Simulation summary

| formula | symmetry | case | theory | remark | result | experimental value |
|---|---|---|---|---|---|---|
| lithium palladium hydride (Li4PdH4) | I4/m, no. 87 | - | r²SCAN | - | formation energy -0.39 eV/atom | - |
| W2Si3As3S4 | P-6, no. 174 | - | r²SCAN+rVV10 | - | calculated least direct gap 1.20 eV | - |
| Ag3AuGa4Te8 | Pc | - | r²SCAN+rVV10 | - | density 6.30 g/cm³; energy above competing phases 14 meV/atom; cohesive energy 3.12 eV/atom | - |
| magnesium nickel manganese oxide (Mg8Ni3Mn2O13) | Cm, no. 8 | - | r²SCAN+U | - | bulk modulus 174 GPa | - |
| SO2 | Aea2, no. 41 | - | HSE06+D3 | - | calculated least direct gap 5.04 eV; density 1.96 g/cm³; energy above competing phases -21 meV/atom | SO2 (phase not stated): density 1.928 g/cm³ (82 K) |
| orthorhombic MgSiN2 | - | - | r²SCAN+rVV10 | - | formation energy -1.42 eV/atom | - |
| CaSi10C10 | P3m1, no. 156 | NM calculation | HSE06 | - | volume 10.8 Å³/atom | - |
| copper beryllium aluminum selenide (CuBe2AlSe4) | I-4, no. 82 | temperature: 300 | HSE06 | - | lattice thermal conductivity in its best direction at 300 K by the Boltzmann equation in HSE06 15.02 W/(m K); mean lattice thermal conductivity with one isotope of each element at 300 K by the Boltzmann equation in HSE06 15.33 W/(m K); share of the heat-carrying phonons' scattering that is by four-phonon collisions at 300 K by the Boltzmann equation in HSE06 9.2 %; free path beyond which half of the heat is carried at 300 K by the Boltzmann equation in HSE06 260.1 nm; lattice thermal conductivity along a at 300 K by the Boltzmann equation in HSE06 15.02 W/(m K); lattice thermal conductivity along b at 300 K by the Boltzmann equation in HSE06 15.02 W/(m K) | - |
| protactinium rhenium germanide (PaRe2Ge) | Fm-3m, no. 225 | - | PBEsol | - | density 16.31 g/cm³; states at Fermi level 0.91 per eV per atom | - |
| AlZnSbTe | Pca21, no. 29 | - | r²SCAN | - | formation energy -0.40 eV/atom | - |
| zinc gallium tin phosphide (ZnGa2SnP4) | I-4, no. 82 | - | r²SCANh | - | static dielectric constant 11.4 | - |
| Mg4SiN4 | Cmcm, no. 63 | (310) surface | r²SCAN | - | surface energy 1.11 J/m2 | - |
| Sn4Cu3Rh4Zr4Li | P-43m, no. 215 | - | HSE06 | - | calculated band gap 0.28 eV | - |
| Fe-Pd compound FePd4 | I4/m, no. 87 | - | r²SCAN+DMFT at 600 K with a fixed double counting, paramagnetic, with an assumed rate for phonons | sensitive to the assumed scattering | paramagnet's Seebeck coefficient at 600 K by DMFT 16 μV/K | - |
| Sc2Y2Te3Se2S2 | P-1, no. 2 | - | r²SCANh | - | formation energy -1.79 eV/atom | - |
| nickel germanide (NiGe) | P63/mmc, no. 194 | - | r²SCAN | - | magnetic moment 0.00 μB/atom | - |
| BaLaSe2 | R-3m | spin-orbit: if heavy | phonons alone in r²SCAN, at 300 K | - | phonon-limited resistivity at 300 K in r2SCAN, with any correction for spin-orbit coupling 27.80 μΩ cm; mean free path of electrons at 300 K in r2SCAN, with any correction for spin-orbit coupling 7.9 nm | - |
| Mn2MgNaGeAs | P4mm, no. 99 | (001) surface | r²SCAN | - | surface energy 0.44 J/m2 | - |
| Zn2TeS | I-42d | - | r²SCAN | - | formation energy -0.74 eV/atom | - |
| ordered Ge0.75Si0.25 | R-3, no. 148 | - | r²SCANh | - | magnetic moment 0.00 μB/atom | - |
| Tm-Mg compound Tm3Mg11 | Immm, no. 71 | (010) surface | r²SCAN | - | surface energy 0.88 J/m2 | - |
| copper magnesium oxide (CuMg3O4) | I4/mmm, no. 139 | - | r²SCAN+U+rVV10 | - | formation energy -2.46 eV/atom | - |
| Al2Ga2Au3NaS8 | Pbam, no. 55 | - | r²SCANh | - | magnetic moment 0.00 μB/atom | - |
| Ti5ZnB3N2 | Cmcm | - | PBEsol | - | shear modulus 164 GPa; Young's modulus 393 GPa | - |